We ran r2SCAN+rVV10//rev-vdW-DF2 on the reaction CH3OH* → CH3* + OH* on Ru(10-15) precovered with 8.9 O per nm² (1.35 nm² cell) (remark: the same calculation in rev-vdW-DF2 missed its lab check on clean surfaces' barriers; the layer rearranges into a higher form than its reference, and a lower one may exist; the search may have missed a lower arrangement of the layer) and found that its reverse activation barrier from the separately adsorbed products is 1.99 eV.

We ran r2SCAN meta-GGA on an In atom (bonded to 6 O at 2.07 to 2.37 Å) in amorphous In-Zn oxide (In:Zn = 1:3) (defect-free, quenched sample 6) (remark: such values missed their lab check, which had only other elements; a learned potential made the glass) and found that its quadrupole coupling C_Q of ¹¹⁵In is -228 MHz and its field-gradient asymmetry η is 0.83.

We ran DD-PBE0 on HSE06 geometries on the Mg–Li complex (Mg(Zn)–Li(Zn)) in wurtzite ZnO (space group P63mc) (charge 0, spin 1/2, about Cs symmetry, nucleus: O with 1 Li at 1.89 Å, 1 Mg at 1.93 Å and 2 Zn at 1.94 Å, 3.36 Å from the atom with the most spin) and found that its isotropic ¹⁷O hyperfine coupling a is -1.93 MHz, its axial ¹⁷O hyperfine coupling b (A∥ = a + 2b) is -3.45 MHz, its quadrupole coupling eQVzz/h of ¹⁷O is 2.95 MHz and its net spin on the atom (in its Voronoi cell) is 0.019 electrons.

When the gas-phase dissociation NbF5(OMe2)⁺ (in loosely held pieces) → NbF4(OMe2)⁺ + F is calculated with ωB97M-V//ωB97X-D3(BJ) (remark: not checked against measurements), the dissociation energy at 0 K is 1.99 eV.

When SiH3SiHSiH3 on Si-terminated NbSi2(10-12) with 9.1 Cl atoms per nm² preadsorbed (A = 1.53 nm²) is calculated with rev-vdW-DF2 (remark: this method missed its lab check on clean surfaces; the surface itself rearranges; the layer rearranges into a higher form than its reference, and a lower one may exist; an adsorbed state may be short-lived; the layer has a lower arrangement that the search missed; the search may have missed a lower arrangement of the layer; may include a further rebuilding of the surface), the change in adsorption energy from the clean surface (positive if weaker) is 1.67 eV.

When P on S's site in free-standing monolayer WS2 (2H) under 2% biaxial tension is calculated with dielectric-dependent range-separated hybrid r2SCAN (remark: depends on the cell's size; a charge is only barely stable; such values missed their lab check), the transition level above valence band (+1/0) is 0.04 eV, the transition level below conduction band (+1/0) is 2.38 eV and the transition level relative to the vacuum level (+1/0) is -6.28 eV.

When gaseous ZnMe(OAc) (name: (acetato)(methyl)zinc) is calculated with binary-encounter-Bethe (BEB) theory on G0W0 levels//ωB97X-D3(BJ) (remark: not checked against measurements), the electron-impact ionization rate coefficient (Maxwellian electrons, kT = 2 eV) is 2e-16 m³/s, the electron-impact ionization rate coefficient (Maxwellian electrons, kT = 3 eV) is 1.9e-15 m³/s, the electron-impact ionization rate coefficient (Maxwellian electrons, kT = 5 eV) is 1.4e-14 m³/s and the electron-impact ionization rate coefficient (Maxwellian electrons, kT = 10 eV) is 7.9e-14 m³/s.

When the Nb–Ga complex (Nb(Zr)–Ga(Zr)) in baddeleyite (ZrO2) (global-minimum configuration found for each charge state) is calculated with DD-r2SCAN (remark: its two charges lie on unlike sites or axes; not checked against measurements), the transition level above valence band (0/-1) is 4.47 eV, the pressure coefficient of the transition level's height above the valence band (0/-1) is 20 meV/GPa and the pressure coefficient of the transition level's depth below the conduction band (0/-1) is -18 meV/GPa.

We ran transition-state theory on HSE06-D3(BJ)//r2SCAN+rVV10 on the ligand transfer F* + SiBr(CH3)3 → Br* + SiF(CH3)3, which hands Br to a top Si atom (originally bonded to 3 O and 1 F) on α-cristobalite SiO2(101) with an F coverage of 4.9 nm⁻² (cell area 1.63 nm²) (remark: r2SCAN+rVV10 missed its lab check on barriers) and found that its log10 of the rate of crossing the barrier in s⁻¹ (from the gas at 1 Torr, per free site, 150 °C) is -17.6, its log10 of the rate of crossing the barrier in s⁻¹ (from the gas at 1 Torr, per free site, 250 °C) is -14.1, its log10 of the rate of crossing the barrier in s⁻¹ (from the gas at 1 Torr, per free site, 350 °C) is -11.7, its log10 of the rate constant of crossing the barrier in s⁻¹ (from the adsorbed state, 150 °C) is -11.2, its log10 of the rate constant of crossing the barrier in s⁻¹ (from the adsorbed state, 250 °C) is -6.8 and its log10 of the rate constant of crossing the barrier in s⁻¹ (from the adsorbed state, 350 °C) is -3.7.

We ran ωB97M-V/C-PCM//B3LYP-D4 on the aqueous cleavage of the Hf-O bond of Hf(OH)3-OHf(OH)3 (a cluster model of HfO2) by HO2⁻ (keeping its O-O bond) (3 further explicit waters, etchant at 1 mol/L, a path on which the metal first binds the new group) (remark: this method missed its lab check; the change with temperature is unreliable; the metal has fewer neighbors than in many solids, so may react far more easily than its film; the metal may hold too few waters; ωB97M-V's barriers on metals are below measured ones; forms with a further bridge, which can be much lower, were left out) and found that its log10 of the Eyring rate per bond in s⁻¹ (80 °C, 1 mol/L of etchant) is 5.7.

We ran PBEsol on r2SCAN+rVV10 geometries on a shorted FeCAP made of (001)-oriented Pca21 Hf0.5Zr0.5O2 and (111)-oriented, nitrogen-terminated TiN electrodes (single-domain ordered alloy with 8 cation layers, abrupt contacts to rock-salt TiN strained to the film's lattice, zero of polarization at cubic fluorite, polarized toward the top contact, where 1/2 O is added per outermost cation) (remark: the same calculation in HSE06 missed its lab check; an electrode reconstructed) and found that its electron barrier (interface that the polarization points away from) is 1.99 eV, its electron barrier (interface that the polarization points toward) is 2.37 eV, its hole barrier (interface that the polarization points away from) is 2.05 eV and its hole barrier (interface that the polarization points toward) is 1.67 eV.

We ran RPBE on rescaled r2SCAN geometries on an added sulfur atom in amorphous TaN (one cell, highest-energy saddle of the lowest-barrier percolating path, nearby atoms: N 1.61 Å, Ta 2.33 Å, Ta 2.34 Å, Ta 2.80 Å, ZPE omitted) (remark: not checked against measurements; the glass itself settled at a site, which makes this unsure; the glass itself settled at a saddle, which makes this unsure; a most stable site has a host atom moved to another place, and a lower one may have been missed; one hop may have a higher saddle; for H in metallic glasses such barriers are mostly above the measured ones; a learned potential made the glass) and found that its activation energy of diffusion is 5.01 eV.